First-principles data

| compound | symmetry | system | method | calculated Eg [eV] | measured |
|---|---|---|---|---|---|
| K2TaSbO6 | P4/mmm | - | DFT-PBEsol | 0.6 | - |
| Zn3P2 | Pn-3m | - | optB86b-vdW | 0.0 | Zn3P2 (P42/nmc): band gap = 1.5 eV |
| 3R-MoS2 | R3m | - | PBE0@PBE | 1.9 | - |
| BaSrTiSnO6 | F-43m | -1.5% equibiaxial strain in (001) | DFT-PBE | 3.3 | - |
| Ba2LaAg5Se6 | C2/m | at the lattice parameters of Ba2LaAg5S6 | DFT-PBEsol | 0.8 | - |
| Mg2CdZn3O6 | Cm | uniaxial strain ∥ [001]: -1.5% | HSE06@PBE | 2.8 | - |
| ordered Cd0.75Zn0.25S0.25Se0.75 | Cm | +2% equibiaxial strain in (001) | HSE06@PBE | 1.5 | - |
| SnCdSSe | - | 2D form, both in-plane lattice constants changed by -1.6% | DFT-HSE06 | 0.7 | - |
| ordered Na1.5Li1.5Bi | P3m1 | - | HSE06@PBE | 0.6 | - |
| Au3In | P-6m2 | - | DFT (LDA) | 0.0 | - |
| K2NiCl4 | P4/mmm | - | optB88-vdW | 0.4 | - |
| HfZrVSe6 | - | 2D form, both in-plane lattice constants changed by +2% | DFT-HSE06 | 0.0 | - |
| hexagonal NiTe | - | ε = -3% along [0001], all other strain components zero | DFT (LDA) | 0.0 | - |
| GeBi2Se2Te2 | Imm2 | - | DFT-PBEsol | 0.0 | - |
| GaB4N5 | R3m | - | HSEsol | 3.5 | - |
| LaPbAlSnO6 | F-43m | - | DFT-PBE | 3.2 | - |